According to GGA-PBEsol, AgInGeS4 [I-4] has a B_0 of 33 GPa.
According to GGA-PBEsol, YScCS [R3m] has a B_0 of 120 GPa.
According to r²SCAN, RhPtGe [F-43m] has a theoretical bandgap of 0.00 eV.
At the MACE-MPA-0 (machine-learned potential) level, Mg3SSe2 [P3m1] shows a frequency of the lowest Γ-point optical mode (negative values denote imaginary frequencies) of 35.53 cm⁻¹.
According to GGA-PBEsol, MgZn2O3 [P31m] has a formation energy from the elements of -1.87 eV/atom.
At the AM05 level, Be4Se3S [Amm2] (remark: doubtful: it includes the strain energy of another functional's geometry) shows a formation energy from the elements of -0.75 eV/atom.
At the GGA-PBEsol level, PbCd3Se4 [I-42m] shows a formation energy from the elements of -0.47 eV/atom.
According to r2SCAN+D3(BJ)-ATM, CsVOCl4 [C2] (remark: doubtful) has a hole effective mass (harmonic mean over directions) of 3.950 mₑ.
At the PET-OMat-S (machine-learned potential) level, CaPdTe [F-43m] (remark: without LO-TO splitting) shows a highest phonon wavenumber at q = 0 (without LO–TO splitting) of 179 cm⁻¹.
According to LDA, Sc6TaVO2 [Fm-3m] has a density of electronic states g(E) within roughly 0.2 eV on either side of the Fermi level of 1.009 states/eV per atom, a spin polarisation in the vicinity of the Fermi level of -34.26 % and a highest spin magnetic moment among all atomic sites of 1.713 Bohr magnetons.
At the r²SCAN level, CdBi2PbO6 [R3] shows a cell volume per atom of 15.3 Å^3/atom.
At the GGA-PBEsol level, PbSnSSe [R3m] (biaxial ε_∥ = -2%, (0001) plane) shows a strain-induced change in total energy of 5.495 meV atom⁻¹ and an average in-plane stress (σ_xx + σ_yy)/2 (tensile > 0) of -1.656 GPa.
According to r²SCAN, ZrGe [Cmcm] has a density of electronic states g(E) within roughly 0.2 eV on either side of the Fermi level of 0.335 states/eV per atom, an average Fermi velocity of 4.075 10⁵ m/s, a direction-averaged Drude plasma frequency of 3.374 eV, a ρ × λ (directional average) of 24.46 10⁻¹⁶ Ω m² and a total-energy difference E − E_Fm-3m of -9.16 meV atom⁻¹.
According to LDA, Ag2TeF6 [R-3] (remark: doubtful: it relaxed to a cell whose proportions differ from the given one's by over 8%) has a formation energy from the elements of -1.53 eV/atom.
According to GGA-PBEsol, Pd2Au [Immm] has a cell volume per atom of 15.3 Å^3/atom.
At the GGA-PBEsol level, Y3Ir2CuAl3 [P-62m] shows a theoretical bandgap of 0.00 eV.